At the transition-state theory on rev-vdW-DF2//r²SCAN+rVV10 level, the etch step (*O)SiF3 + HCl(g) → *OH + SiClF3(g) (HCl breaking the last Si-O back bond; once the site has reacted with 2 HF) on a-SiO₂ (1.4 free OH nm⁻²) (surface Si with pre-reaction bonds to F of 1.56, 1.57 and 1.58 Å and to O of 1.59 Å, of which the 1.59 Å one breaks, lateral cell area 1.45 nm²) (remark: r2SCAN+rVV10 missed its lab check on barriers; one patch of a glass that a learned potential made; one site of one small amorphous model; the surface is metastable, as it has a lower form) shows a log10 of the rate of crossing the barrier in s⁻¹ (from the gas at 1 Torr, per free site, 25 °C) of -13.8, a log10 of the rate of crossing the barrier in s⁻¹ (from the gas at 1 Torr, per free site, 250 °C) of -7.1, a log10 of the rate of crossing the barrier in s⁻¹ (from the gas at 1 Torr, per free site, 600 °C) of -3.4, a log10 of the rate constant of crossing the barrier in s⁻¹ (from the adsorbed state, 25 °C) of -7.7 and a log10 of the rate constant of crossing the barrier in s⁻¹ (from the adsorbed state, 250 °C) of 0.3.